Formula  Case  Functional  Zero-phonon line (ZPL) for hole capture at q = 0 [eV]  Reorganization energy for hole capture by the q = 0 defect [eV]  Mean phonon energy ħω for hole capture at q = 0 [meV]  Lower bound on the HR factor for hole capture at charge 0  Classical barrier for nonradiative hole capture in charge state 0 [eV]  Free-to-bound emission peak (radiative hole capture, initial q = 0) [eV]
columbite-type magnesium niobate  H interstitial defect (H$_\text{i}$)  DD-RSH-CAM  4.71  1.07  90  11.9  3.09  3.64